Calculated properties

1. Ca4In2N (101) in I4_1/amd, No. 141: r²SCAN adsorption energy of intact N2 (r²SCAN) -0.54 eV
2. HgInAlO4 in Imma, (110) surface: r²SCAN ΔE_ads(NH3) at a metal/metalloid cation site -0.94 eV
3. La2Zn5In in Amm2, No. 38: GGA-PBEsol Wulff-averaged surface energy 1.113 J/m2, fractional area of the dominant set of symmetry-equivalent faces on the Wulff polyhedron 27 %, ECS flatness 1.03, elongation of the equilibrium crystal shape 1.02, equilibrium crystal shape (ECS) sphericity Ψ 0.96, formation energy E_f of 5 nm NPs -0.189 eV per atom
4. NbSi (210) in Pnma, No. 62: r²SCAN work function φ 4.44 eV
5. Ta2Pt3S8 in Pbam, No. 55: r²SCAN calculated band gap 0.89 eV
6. RbGd2CuS4 in Cmcm: r²SCAN shear modulus G 33 GPa, elastic modulus 82 GPa
7. ThFeAsN (001) in P4/nmm, No. 129: r²SCAN (remark: may be polar) surface energy 1.37 J/m2
8. MgZn7Te8O32 (001) in C2, No. 5: r²SCAN surface energy 1.01 J/m2
9. tetragonal lead titanium oxide: HSEsol ΔH_f -2.45 eV per atom [experiment: formation enthalpy = -2.4765 eV/atom (298 K)]
10. NiNb4S8 in P63/mmc: r²SCAN calculated band gap 0.00 eV
11. CuRuO4 in I4_1md, No. 109, neutral oxygen-site vacancy: r2SCAN with the RPA's correction RPA-corrected oxygen vacancy formation energy 0.76 eV
12. TaNb3Se2 in C2/m, No. 12: r²SCAN volume 18.7 Å³/atom
13. La2CoPtO6 in P2_1/c, No. 14: r2SCAN+U mass density 8.25 g/cm^3, energy relative to the most stable decomposition products -36 meV/atom
14. AgScSe2 in P3m1: r2SCAN+rVV10 net magnetic moment μ 0.00 μ_B/atom
15. Ca2Cu3 in Cmce, No. 64: r²SCAN shear modulus G 23 GPa, elastic modulus 62 GPa
16. NbSeS in P-3m1, No. 164: r2SCAN+D4 exfoliation energy (E_exf) 18.8 meV/Å^2, exfoliation energy E_exf (dispersion term omitted) 5.54 meV/Å^2
17. dihafnium silicide (Hf2Si) in I4/mcm, No. 140, (332)-oriented surface: r²SCAN work function φ 4.08 eV
18. Ba2Sb2O7 in Imma, No. 74: a fit to the RPA's screening (on r2SCAN's bands) inverse range of the dielectric screening 1.40 Å⁻¹
19. TlPb2TaO6 (100) in C2/m, No. 12: r²SCAN (remark: from the mean of two faces 1.3 eV apart) depth of the conduction band minimum below the vacuum level in semilocal DFT 3.26 eV, ionization potential (semilocal DFT) 5.13 eV
20. Cu2HgSiSe3S in Cm, No. 8: r²SCAN ΔH_f -0.39 eV per atom
21. BaSrZr2O6 in Imm2, No. 44: HSE calculated smallest direct gap 5.10 eV
22. Pd5InP (001) in P4/mmm, No. 123: r²SCAN surface energy 1.43 J/m2
23. ScInSn in Cmcm, No. 63: r2SCAN+rVV10 compression modulus 71 GPa
24. InAlN2 in I-42d, No. 122: r2SCAN+rVV10 compression modulus 176 GPa
25. Gd4PbSb2 in I-42d: r2SCAN+rVV10 shear modulus G 35 GPa, elastic modulus 90 GPa
26. BaY2NiO5 in Immm, No. 71: r2SCAN+U shear modulus G 76 GPa, elastic modulus 195 GPa
27. MnPd6Bi in P4/mmm, No. 123: r²SCAN ΔH_f -0.30 eV per atom
28. Y5Ru2O12 (11-2) in C2/m, No. 12: the study of adsorption in HSE06+D4 (starting from r2SCAN's structures) ΔE_ads(OH) at the HSE06-D4 level 0.65 eV
29. MnFeCo2 in P4/mmm, No. 123: r²SCAN volume 11.5 Å³/atom
30. CuIn3Se5 in P1: r2SCAN+rVV10 net magnetic moment μ 0.00 μ_B/atom
31. Nb3Sb2Te5 in I-43m, No. 217: r2SCAN+rVV10 volume 24.0 Å³/atom
32. magnesium heptaboride (MgB7) in Imma, No. 74: GGA-PBEsol net magnetic moment μ 0.00 μ_B/atom